## freestanding anatase (I41/amd) TiO2 (112) slab with 6 cation layers, 1 O replaced by 2 F apiece on each surface per 29 Å² cell
LDA on r2SCAN+rVV10 geometries results
remark: not checked against measurements
E_surf (mean of both faces, relative to the crystal and free HF and H2O at 0 K): 0.16 J/m2
formation energy of the F-substituted slab from the clean slab and HF with loss of H2O, per O replaced by 2 F (negative if favourable): -1.683 eV
absolute difference in E_vac between the top and bottom surfaces: 0.01 eV

## a vacancy of Pt in free-standing monolayer 1T-PtS2
rev-vdW-DF2 results
ground-state charge for electron chemical potential at midgap: 0.00 e